{"formula": "Ca6Mg5Zn", "sg": "Cmmm", "xc": "r²SCAN", "(ρλ)_max (worst transport axis) [×10⁻¹⁶ Ω m²]": 13.9}
{"formula": "Y2NiPd", "sg": "Pmn2_1", "xc": "r²SCAN", "(ρλ)_max (worst transport axis) [×10⁻¹⁶ Ω m²]": 21.8}
{"formula": "La4PtSe2S", "sg": "P2/m", "xc": "r2SCAN+rVV10", "(ρλ)_max (worst transport axis) [×10⁻¹⁶ Ω m²]": 43.3}
{"formula": "Ta5VMo4", "sg": "P4/mmm", "xc": "r²SCAN", "(ρλ)_max (worst transport axis) [×10⁻¹⁶ Ω m²]": 15.3}
{"formula": "CoRh5Zn4", "sg": "P4/mmm", "xc": "r²SCAN", "(ρλ)_max (worst transport axis) [×10⁻¹⁶ Ω m²]": 41.2}
{"formula": "CaCo5Si3", "sg": "Cmcm", "xc": "r²SCAN", "(ρλ)_max (worst transport axis) [×10⁻¹⁶ Ω m²]": 32.5, "spin polarization of the current [%]": 36}
{"formula": "Ti2Ni3Ir3", "sg": "Pmmm", "xc": "r²SCAN", "(ρλ)_max (worst transport axis) [×10⁻¹⁶ Ω m²]": 15.1, "spin polarization of the current [%]": -2}
{"formula": "CaLaSi", "sg": "Pnma", "xc": "r²SCAN", "(ρλ)_max (worst transport axis) [×10⁻¹⁶ Ω m²]": 175, "spin polarization of the current [%]": 47}
{"formula": "Ni7As2Te", "sg": "I4/mmm", "xc": "r²SCAN", "(ρλ)_max (worst transport axis) [×10⁻¹⁶ Ω m²]": 45.5}
{"formula": "ScRuSn4", "sg": "I4/mcm", "xc": "r²SCAN", "(ρλ)_max (worst transport axis) [×10⁻¹⁶ Ω m²]": 32.5}
{"formula": "Sc5Ru6Al", "sg": "Immm", "xc": "r²SCAN", "(ρλ)_max (worst transport axis) [×10⁻¹⁶ Ω m²]": 15.1}
{"formula": "Ba3In8Al3", "sg": "C2/m", "xc": "r²SCAN", "(ρλ)_max (worst transport axis) [×10⁻¹⁶ Ω m²]": 32.5}